| Formula | Symmetry | System | Method | Remark | Result |
|---|---|---|---|---|---|
| ordered CdGe₀.₅Si₀.₅P₂ | I4̄, No. 82 | sulfur-for-phosphorus substitution, 1 in every 20 substituted | HSE06 | doubtful: it includes the strain energy of another functional's geometry | substitution energy E_sub 0.57 eV |
| Sc₃RhGa₃Si₂ | P6̄2m, No. 189 | (101̄0) surface, 5.7 Å slab | r2SCAN | - | surface energy 1.44 J m-2 |
| CaPdAuGa₂ | P4/nmm, No. 129 | (100) surface, 8.4 Å slab | MS0 | doubtful: it includes the strain energy of another functional's geometry | surface energy 1.11 J m-2 |
| Rb₂N₃I | P4/mbm, No. 127 | (100) surface, 15.5 Å slab | r²SCAN+D3(BJ) | - | electron affinity χ 0.99 eV |
| YIrZn₄ | F4̄3m, No. 216 | - | r2SCAN | - | cell length a 7.156 angstrom |
| Ba₃ScTa₂O₉ | P3̄m1, No. 164 | hydrogen-for-oxygen substitution (next to 2 Ta), 1 in every 18 substituted | LDA | - | N(E) within ~0.4 eV of E_F 0.280 states/eV per atom |
| MoSi2-type Ti₂Pd | - | molybdenum-for-palladium substitution, 1 in every 9 substituted | MS0 | doubtful: it includes the strain energy of another functional's geometry | substitution energy E_sub 1.25 eV |
| Ru₂NiCu | P4/mmm, No. 123 | iron-for-copper substitution, 1 in every 9 substituted | PBEsol | - | N(E) within ~0.4 eV of E_F 1.252 states/eV per atom; spin polarisation of the electronic states near the Fermi level -0.39 %; maximum local spin moment 2.192 μB |
| Cu2SnS3 | Cmc21 | (100) surface, 5.7 Å film | r2SCAN | - | electron affinity χ 4.40 eV |
| LaCu₆In₆ | C2/m, No. 12 | gold-for-copper substitution (site 1 of 2), 1 in every 12 substituted | HSE12s | - | N(E) within ~0.4 eV of E_F 0.218 states/eV per atom |
| SnGe7 | C2/m | neutral Ge-on-Sn antisite, 32-atom cell, Ge-rich | PBEsol | - | E_f 0.08 eV |
| PdCu₃ | I4/mmm, No. 139 | (100) surface, 9.2 Å slab | PBEsol | - | WF 4.86 eV |
| MgSc₅Ni₄ | P4/mmm, No. 123 | (110) surface, 8.9 Å slab | HSE06 | - | calculated band gap E_g 0.00 eV |
| PdAuCuSn₂ | - | film, in (112̄0) orientation,, film thickness ~9 Å, plane indexed on the ordered lattice, In replacing the outermost Sn atoms | HSEsol | - | WF 4.59 eV |
| SrZn₂Sn₂ | P2₁/m, No. 11 | (100) surface, 18.7 Å slab | HSE06 | doubtful: it includes the strain energy of another functional's geometry | surface energy 0.59 J m-2 |
| TiCoNi2Al2 | - | (010) film, about 12 Å thick (on the ordered crystal's own axes), with Cu for the outermost Al | HSE06 | - | calculated band gap E_g 0.00 eV |
| AlPSe₃ | R3, No. 146 | isolated sheet, 4-layer stack | LDA | doubtful | electron affinity χ 4.29 eV |
| ZrTiCu | I4mm | (100) surface, 9.2 Å film | r2SCAN | - | surface energy 2.14 J m-2 |
| L10 PtHg | - | (110) surface, 12.6 Å slab | r2SCAN | - | surface energy 0.95 J m-2 |
| BaYb2NiO5 | Immm | - | PBEsol+SOC | doubtful: the run may have ended in a false, metastable or unconverged electronic or spin state; 4f moments left out | magnetic moment per atom 0.14 μ_B/atom |
| MgNiZn11 | P-1 | neutral Zn vacancy (next to 2 Mg, 1 Ni and 9 Zn), 26-atom cell | r2SCAN | - | average outward relaxation of the first-neighbor shell around the defect -0.060 angstrom; maximum host-atom displacement 0.295 angstrom |
| cubic TaC | - | (001) surface, 4.4 Å slab | r²SCAN+rVV10 | - | calculated band gap E_g 0.00 eV |
| Hf₂Rh₂In | P4/mbm, No. 127 | (100) surface, 3.8 Å slab | HSE06 | doubtful: it includes the strain energy of another functional's geometry | surface energy 1.88 J m-2 |
| Fe₄Al₃ | - | film, in (001) orientation,, ~10 Å thick ({100} of the parent cubic lattice), outermost Al replaced by Si | HISS | - | magnetic moment per atom 1.58 μ_B/atom |
| CaZnTeO5 | C2/c | - | LDA | - | calculated widest DOS gap near the Fermi level E_F 1.911 eV; calculated energy of the lowest unoccupied state relative to the highest occupied state 1.911 eV |
| ordered HfSb₀.₂₅As₀.₂₅P₀.₅ | P6̄m2, No. 187 | (112̄0) surface, 7.4 Å slab | HSE06 | - | N(E) within ~0.2 eV of E_F 0.420 states/eV per atom |
| rock-salt CdSe | - | bismuth-for-selenium substitution, 1 in every 16 substituted | r²SCAN+D3(BJ)-ATM+SOC | doubtful: it includes the strain energy of another functional's geometry | substitution energy E_sub 2.51 eV |
| Ga4Al2N3P3 | R3 | - | r2SCAN | - | formation enthalpy -0.53 eV atom⁻¹ |
| CaMg₂P₂O₈ | P3̄, No. 147 | (101̄1) surface, 7.7 Å slab | HSE06 | - | surface energy 0.48 J m-2 |
| TaWGeSi₃ | P4mm, No. 99 | - | WC | - | N(E) within ~0.4 eV of E_F 0.238 states/eV per atom |
| body-centered tetragonal Ga | - | (001) surface, 11.2 Å slab | r2SCAN | doubtful | N(E) within ~0.2 eV of E_F 0.320 states/eV per atom |
| Na₂BaSiSe₄ | I4̄2m, No. 121 | - | AM05 | doubtful: it includes the strain energy of another functional's geometry | formation enthalpy -1.24 eV atom⁻¹ |